Formula & Space group & Case & Theory & Volume [Å^3/atom] \\
\hline
Mo6B3C & Amm2 & -1.5% biaxial strain in the (001) plane & r²SCAN+D3(BJ)-ATM+SOC & 11.1 \\
InAl4As2P3 & R3m & - & DFT-LDA & 21.9 \\